First-principles data

OFR2 predicts that In2Al2P3As (#115) has a volume of 23.3 Å^3/atom.
SOGGA predicts that CsAlTe2 (C2) (on the lattice of CsGaTe2) has a calculated energy band gap of 2.15 eV.
HSE predicts that Ni2As (#225) has a DOS near EF (about ±0.2 eV) of 0.588 states/eV per atom, an average band velocity magnitude at EF of 6.520 10⁵ m/s, a c11 of 139.6 GPa, a c12 of 181.8 GPa and a c44 of 53.47 GPa.
HSE gives BaRh3Sn2 (#191) a calculated energy band gap of 0.00 eV.